First-principles data

W<sub>2</sub>Se<sub>3</sub>Te in No. 156 by HSE06@PBE → calculated smallest direct gap 1.694 eV
SnHfO<sub>4</sub> in No. 65, in the unit cell of SnGeO<sub>4</sub> by GLLB-SC → calculated smallest direct gap 6.121 eV